Computed values

| formula | case | method | electron affinity [eV] | lab value |
|---|---|---|---|---|
| zinc-blende cadmium selenide(110) surface | film thickness 13.1 Å | PBE+D3(BJ) | 4.57 | CdSe (P63mc): electron affinity = 4.95 eV (approximate value) |